When the orthorhombic Cu$_2$ZnSiS$_4$(010)/rhombohedral RbTbSe$_2$(0001) interface is calculated with r²SCAN+rVV10, the work of separation is 0.195 J/m², the shortest distance across is 3.36 Å and the interface dipole is 1.29 eV.
When Pnma CuSbS2(001) on P63/mmc YCuO2(11-20) is calculated with r²SCAN+rVV10, the work of separation is 0.930 J/m², the shortest distance across is 2.30 Å and the interface dipole is 1.16 eV.
When the hexagonal Dy(10$\bar{1}$0)/cubic CaS(100) interface is calculated with r²SCAN+rVV10 (remark: this method failed a lab check: work of separation), the work of separation is 0.871 J/m².
When the orthorhombic ThSe$_2$(001)/hexagonal MoSe$_2$(0001) interface is calculated with r²SCAN+rVV10, the work of separation is 0.372 J/m², the shortest distance across is 3.25 Å and the interface dipole is 1.30 eV.
We ran r²SCAN+rVV10 on Im-3m Nb(100) on R-3 CaPdF6(11-20), fit 2 (remark: this method failed a lab check: work of separation) and found that its work of separation is 6.42 J/m².
When P4/mmm MnGa(001) on R-3m Al4C3(0001) is calculated with r²SCAN+rVV10 (remark: this method failed a lab check: work of separation), the work of separation is 2.06 J/m².
We ran r²SCAN+rVV10 on the triclinic HfZrO$_4$(001) [baddeleyite (001)]/cubic SrO(100) interface and found that its work of separation is 1.63 J/m², its shortest distance across is 2.12 Å and its interface dipole is 2.98 eV.
When P21/c Bi2O3(010) on Fm-3m MgS(100) is calculated with r²SCAN+rVV10, the work of separation is 0.447 J/m², the shortest distance across is 2.01 Å and the interface dipole is -1.11 eV.
When P63/mmc Zr(0001) on P63/mmc Li3As(0001) is calculated with r²SCAN+rVV10 (remark: this method failed a lab check: work of separation), the work of separation is 1.08 J/m².
We ran r²SCAN+rVV10 on the tetragonal ZnGa$_2$S$_4$(100)/trigonal BaSb$_2$O$_6$(10$\bar{1}$2) interface and found that its work of separation is 0.547 J/m², its shortest distance across is 1.85 Å and its interface dipole is -0.0616 eV.
We ran r²SCAN+rVV10 on P63mc PbI2(0001) [4H polytype] on F-43m GaAs(111)A, fit 3 and found that its work of separation is 0.228 J/m², its shortest distance across is 3.45 Å and its interface dipole is -0.168 eV.
We ran r²SCAN+rVV10 on the monoclinic La$_2$Si$_2$O$_7$(011)/cubic Ge(110) interface and found that its work of separation is 0.605 J/m², its shortest distance across is 1.91 Å and its interface dipole is -0.933 eV.